DFT results

palladium solute at the Σ11[1-10](113) symmetrical tilt grain boundary in face-centered cubic copper, Γ = 1/0.85 atoms/nm² by GGA-PBEsol (remark: the same calculation in r2SCAN missed its lab check) -> lowest segregation energy, referenced to a substitutional site in bulk Cu (negative values favour segregation) -0.12 eV
Ta at the coincidence interface of Cu(111) with Ta-terminated WC-type TaN(0001), substituting on the most open Cu site, one solute atom per 0.66 nm², matched at 4:3 surface cells, rotated by 30°, TaN strained by -0.6% and -0.6% by r²SCAN (remark: not checked against measurements; an idealized interface, with no sites tried inside the TaN) -> energy change on moving the solute from a substitutional site in bulk Cu to the segregation site -0.66 eV
Co segregant at the Ti-terminated Cu(111)/TiN(111) coincidence interface, solute at the most stable interstitial site, one per 0.66 nm², 4:3 coincidence cell, 30° rotation, TiN strained by -2.4% and -2.4% by r²SCAN (remark: not checked against measurements; an idealized interface, with no sites tried inside the TiN) -> energy change on moving the solute from a substitutional site in bulk Cu to the segregation site 0.80 eV
interfacial Pd in the Cu(111)/SiO2(0001) coincidence interface (crystalline SiO2, α-quartz structure, O-terminated), areal solute density 1/0.66 nm⁻², commensurate 4:1 surface cells, θ = 0°, ε(SiO2) = 2.8%, 2.8% by GGA-PBEsol (remark: not checked against measurements; an idealized interface, with no sites tried inside the SiO2) -> lowest segregation energy, referenced to a substitutional site in bulk Cu (negative values favour segregation) 0.07 eV
palladium at the coincidence interface of copper (111) with silicon-terminated 3C-SiC(111), substitution at the most compressed Cu site, coverage one solute per 0.72 nm², 13 and 9 surface cells matched, relative rotation 13.9°, SiC strained -1.4% and -1.4% by r²SCAN (remark: not checked against measurements; an idealized interface, with no sites tried inside the SiC) -> energy change on moving the solute from a substitutional site in bulk Cu to the segregation site 0.00 eV
Zr at the coincidence-type interphase boundary between (111)-oriented Cu and (0001)-oriented, Ta-terminated trigonal Ta2N, substitution at the most compressed Cu site, coverage one solute per 0.72 nm², 13 and 9 surface cells matched, relative rotation 13.9°, Ta2N strained -1.2% and -1.2% by r²SCAN (remark: not checked against measurements; an idealized interface, with no sites tried inside the Ta2N) -> energy change on moving the solute from a substitutional site in bulk Cu to the segregation site 0.20 eV